According to r2SCAN-D4//ωB97X-D3(BJ), the gas-phase protolysis WOCl4 + (CH3)3CNH2 → WO((CH3)3CNH)Cl3 + HCl (remark: the same calculation in ωB97M-V missed its lab check on activation energies) has an activation enthalpy at 298 K relative to the separated reactants on the singlet surface of 18.9 kJ/mol.

At the r2SCAN+rVV10 level, a shorted MIM structure with VN(001) plates and a (001)-oriented P4mm BaTiO3 insulator (17 cation planes thick, ending in TiO2, rock-salt VN strained to fit the film, abrupt single-domain model, planes counted from the interface that the polarization points away from) (remark: not checked against measurements) shows a local density of states at the Fermi energy in cation plane 7 of 0.10 per eV per cation, a local density of states at the Fermi energy in cation plane 8 of 0.0015 per eV per cation, a local density of states at the Fermi energy in cation plane 9 of 0.12 per eV per cation, a local density of states at the Fermi energy in cation plane 10 of 0.0019 per eV per cation, a local density of states at the Fermi energy in cation plane 11 of 0.18 per eV per cation and a local density of states at the Fermi energy in cation plane 12 of 0.0028 per eV per cation.

At the r²SCAN level, an unsupported (111) film with a thickness of 0.78 nm, made of ruthenium monoaluminide (space group Pm-3m) (9 atomic layers thick, Al-terminated top and bottom, top side covered with 6.5 ordered H adatoms per nm²) shows an adsorbate height h_H measured from the film's topmost atom of 0.89 Å, a smallest H adatom–Ru nearest-neighbour separation of 1.68 Å and a smallest H adatom–Al nearest-neighbour separation of 2.02 Å.

According to r²SCAN, an O atom (bonded to 3 Ga; 2.89 Å from the defect) at interstitial H (charge -1; as H on metal; nearest metals Ga at 1.6 Å, Ga at 2.8 Å, Ga at 2.9 Å, Ga at 3.0 Å and Ga at 3.2 Å) in Ga2O3 in the amorphous phase (remark: not checked against measurements; a learned potential made the glass; usually not the lowest form at this charge; without the cell's charged background, about 0.2 eV higher per unit of positive charge; with the core hole its sign may differ) has a ΔEB(O 1s, initial state) with respect to the pristine-film O average of -0.15 eV and an initial-state ΔBE(O 1s) vs. the same atom without the defect of -0.37 eV.

At the r2SCAN on HSE06 geometries level, interstitial Fe in 4H-carborundum (4H polytype, charge -1, spin 1/2, about C1 symmetry, nucleus: Fe with 4 C at 1.98 to 2.02 Å and 6 Si at 2.19 to 2.27 Å, part of the defect and with the most spin) shows a net unpaired spin inside the atomic Voronoi polyhedron of 0.849 electrons.

At the ωB97X-D3(BJ) level, gaseous TaF5(CO) (name: carbonylpentafluorotantalum) shows a zero-point energy of 0.507 eV, a harmonic wavenumber of the lowest-frequency vibration of 74 cm^-1 and a highest ν_harm of 2327 cm^-1.

At the harmonic transition-state theory on RPBE//rev-vdW-DF2 level, the surface step AlF* + H* → Al* + HF* on the Al/Ir-terminated IrAl(110) surface (remark: no saddle was found on the path) shows a log10 of the site-normalized forward rate constant in s⁻¹ at unit coverages, 200 °C of -16.1, a log10 of the site-normalized forward rate constant in s⁻¹ at unit coverages, 300 °C of -10.9 and a log10 of the site-normalized forward rate constant in s⁻¹ at unit coverages, 400 °C of -7.3.

According to ωB97M-V//r2SCAN+rVV10, atomic F on the (10-10) surface of GaN whose topmost Ga and N atoms each carry one NH2 and one H, respectively (coverage 1.01 per nm², reacted: on 1 Ga, H2N came loose from the slab, and in the surface 1 Ga-N bond opened) (remark: not checked against measurements; other products may be lower) has an E_ads for reactive adsorption from the gas phase (negative if exothermic) of -2.35 eV.

At the ωB97M-V//ωB97X-D3(BJ) level, gaseous Hf(CF3)Cl3 (name: trichloro(trifluoromethyl)hafnium) shows a cation relaxation energy (E_rearranged − E_neutral geometry) of -1.53 eV and a negative-ion energy change on relaxing from the neutral's geometry of -0.53 eV.

At the r2SCAN-D4/SMD//B3LYP-D4 level, acid hydrolysis of the Si–N bond in SiH(NH2)2-NHSiH3 (a cluster model of H-rich nitride or polysilazane) by H3O⁺ in aqueous solution (3 additional explicit water molecules, 1 M etchant, associative mechanism) (remark: this method missed its lab check) shows a free energy of the adduct INT4 relative to the isolated reactants at 25 °C of -41.4 kJ/mol, a free energy of TS5 (3 H transfers) relative to isolated reactants at 25 °C of -29.8 kJ/mol, a G_rel of the 5th intermediate (adduct, T = 25 °C, referenced to separated reactants) of -87.4 kJ/mol, a free energy of the sixth transition state (Si-N bond breaking) relative to the isolated reactants at 25 °C of -71.0 kJ/mol and a ΔG of the product complex vs. separated reactants (25 °C) of -114.7 kJ/mol.

At the PBE0-D3(BJ)//ωB97X-D3(BJ) level, the product complex for the gas-phase silylation reaction SiH3N(CH3)2 + SiHCl3 → SiH3SiCl3 + HN(CH3)2 (2S+1 = 1) (remark: not checked against measurements) shows a H − H(separated reactants) at 298 K of 3.1 kJ/mol.

According to PBE0-D3(BJ)/SMD//B3LYP-D4 with no outer waters and a literature proton hydration energy, the aqueous equilibrium [Mn(NH3)2(H2O)4]²⁺ ⇌ [Mn(NH3)2(OH)(H2O)2]⁺ + H2O + H⁺ (remark: the same calculation in ωB97M-V/SMD missed its lab check; the method's mean absolute error on like measurements is 4.1 log units) has a pK_a at 25 °C of 12.8.